r²SCAN predicts that GeSiN2O in Cm (-1.5% biaxial strain in the (100) plane) has an average electron effective mass of 0.41 m_e.
GGA-PBE gives a two-dimensional crystal of SnGeBi4Te8 (+1.5% uniaxial strain in its plane, at right angles to a shortest lattice vector) an average electron effective mass of 0.11 m_e.
GGA-PBEsol predicts that SrPbHfTiO6 in I-4 (+1% biaxial strain in the (100) plane) (remark: doubtful) has an average electron effective mass of 0.85 m_e.
GGA-PBEsol gives RbOH in P21/m (+0.75% biaxial strain in the (010) plane) an average electron effective mass of 0.42 m_e.
PBE+D4 predicts that Cd2ZnCl6 in P-3m1 (+1.5% uniaxial strain along [11-20]) has an average electron effective mass of 0.37 m_e.
r²SCAN gives MgPbSe2 in R3m an average electron effective mass of 0.48 m_e.
DFT-LDA predicts that brizziite (NaSbO3) (-0.5% biaxial strain in the (0001) plane) has an average electron effective mass of 0.38 m_e.
PBEsol+U predicts that CuBiF4 in R-3m (remark: doubtful) has an average electron effective mass of 1.16 m_e.
TPSS gives SrAl2TiO6 in P4/mmm (on the lattice of SrAl2ZrO6) an average electron effective mass of 0.92 m_e.
WC predicts that Cs2AgYCl6 in Fm-3m (remark: doubtful) has an average electron effective mass of 0.48 m_e.
GGA-PBE gives Cu2TaNbO6 in R3 an average electron effective mass of 0.57 m_e.
GGA-PBEsol gives AgSbO2 in C2/m an average electron effective mass of 0.72 m_e.
r²SCAN predicts that ScAlN2 in P4/mmm (+3% shear strain between [100] and [001]) has an average electron effective mass of 0.28 m_e.
GGA-PBE gives InGa5Sc2N8 in P-42m an average electron effective mass of 0.24 m_e.
SCAN predicts that Sc2GaAlO6 in P-6m2 has an average electron effective mass of 0.58 m_e.
r²SCAN gives ZnSiO3 in Ibam (+2% biaxial strain in the (100) plane) an average electron effective mass of 0.46 m_e.
GGA-PBE predicts that Ba3TiO5 in I4/mcm (at 8 GPa) (remark: doubtful) has an average electron effective mass of 1.29 m_e.
GGA-PBE predicts that AlTaO4 in C2/m (-0.75% biaxial strain in the (001) plane) (remark: doubtful) has an average electron effective mass of 1.25 m_e.
GGA-PBE predicts that YSc2In2N5 in Imm2 has an average electron effective mass of 0.28 m_e.
GGA-PBEsol predicts that CdMg7S6Te2 in P3m1 has an average electron effective mass of 0.25 m_e.
optB88-vdW predicts that ordered Ge0.5Si0.5O2 in C2221 has an average electron effective mass of 0.53 m_e.
PBE+D3(BJ) predicts that Mg6S5Se in P3m1 has an average electron effective mass of 0.25 m_e.
DFT-LDA predicts that ordered Ge0.5Si0.5S2 in I-4 has an average electron effective mass of 0.77 m_e.
GGA-PBEsol gives Ti3SiO8 in P2/m (-3.6% biaxial strain in the (001) plane) (remark: doubtful) an average electron effective mass of 1.00 m_e.